DFT results

RPBE+D4 run on Th at the Ir(111)/bilayer graphene coincidence interface, one solute atom per 0.83 nm², matched at 13:16 surface cells, rotated by 13.9°, graphene strained by -0.5% and -0.5% (remark: not checked against measurements; an idealized interface, with no sites tried inside the graphene) finished: energy change on moving the solute from a substitutional site in bulk Ir to the most stable segregation site = -4.58 eV
r2SCAN run on Ru solute at the Σ5(310)[001] STGB in fcc Ir, substituting on the most compressed Ir site, one solute atom per 0.94 nm² (remark: this method missed its lab check) finished: E_seg relative to a substitutional site in bulk Ir (negative if bound) = -0.07 eV
r2SCAN run on interfacial Th at coincident Ir(111)/TiN(001), substituting on the most open Ir site, one solute atom per 1.02 nm², matched at 16:11 surface cells, rotated by 4.3°, TiN strained by 3.6% and 0.3% (remark: not checked against measurements; an idealized interface, with no sites tried inside the TiN) finished: E_seg relative to a substitutional site in bulk Ir (negative if bound) = -1.29 eV
r2SCAN run on thorium at the coincidence-lattice interface of iridium (111) with the tantalum-terminated (0001) face of WC-type TaN, substituting on the most compressed Ir site, one solute atom per 1.02 nm², matched at 16:13 surface cells, rotated by 13.9°, TaN strained by 2.7% and 2.7% (remark: not checked against measurements; an idealized interface, with no sites tried inside the TaN) finished: E_seg relative to a substitutional site in bulk Ir (negative if bound) = -0.07 eV
r2SCAN run on phosphorus at the coincidence-lattice interface of iridium (111) with the (0001) face of β-phase Si3N4, one solute atom per 1.60 nm², matched at 25:3 surface cells, rotated by 30°, Si3N4 strained by 3.2% and 3.2% (remark: not checked against measurements; an idealized interface, with no sites tried inside the Si3N4) finished: energy change on moving the solute from a substitutional site in bulk Ir to the most stable segregation site = -2.28 eV
r2SCAN run on Th impurity at a coherent Ir(111)–Ru(0001) interface, one solute atom per 0.77 nm², matched at 1:1 surface cells, rotated by 0°, Ru strained by 0.5% and 0.5% (remark: not checked against measurements; an idealized interface, with no sites tried inside the Ru) finished: energy change on moving the solute from a substitutional site in bulk Ir to the most stable segregation site = 0.00 eV
PBEsol run on Ru at the coincidence interface of Ir(111) with O-terminated α-quartz SiO2(0001), one solute atom per 0.83 nm², matched at 13:4 surface cells, rotated by 13.9°, SiO2 strained by -0.4% and -0.4% (remark: not checked against measurements; an idealized interface, with no sites tried inside the SiO2; the partner has distorted) finished: energy change on moving the solute from a substitutional site in bulk Ir to the most stable segregation site = -0.36 eV
PBEsol run on F-doped Ir(111)/bcc Ta(110) coincidence interface, one solute atom per 0.77 nm², matched at 6:5 surface cells, rotated by 19.5°, Ta strained by 0.8% and -1.3% (remark: not checked against measurements; an idealized interface, with no sites tried inside the Ta) finished: energy change on moving the solute from a substitutional site in bulk Ir to the most stable segregation site = -3.43 eV
RPBE run on S at the Ir(111)/3C-SiC(111) coincidence interface with Si-terminated SiC, one solute atom per 0.77 nm², matched at 4:3 surface cells, rotated by 30°, SiC strained by 1.9% and 1.9% (remark: not checked against measurements; an idealized interface, with no sites tried inside the SiC) finished: energy change on moving the solute from a substitutional site in bulk Ir to the most stable segregation site = -1.08 eV
PBEsol run on O solute at the CSL-matched Ir(111)‖Ti(0001) interface, one solute atom per 1.02 nm², matched at 16:13 surface cells, rotated by 13.9°, Ti strained by 2.7% and 2.7% (remark: not checked against measurements; an idealized interface, with no sites tried inside the Ti; the interface's composition is only metastable; a lower structure may exist; a lower, rearranged form isn't counted) finished: energy change on moving the solute from a substitutional site in bulk Ir to the most stable segregation site = -6.82 eV
r2SCAN run on F at the coincidence interface of Ir(111) with Al-terminated α-Al2O3(0001), one solute atom per 0.77 nm², matched at 3:1 surface cells, rotated by 30°, Al2O3 strained by -1.1% and -1.1% (remark: not checked against measurements; an idealized interface, with no sites tried inside the Al2O3; the cell's two interfaces act on each other across the thin layer) finished: energy change on moving the solute from a substitutional site in bulk Ir to the most stable segregation site = -2.19 eV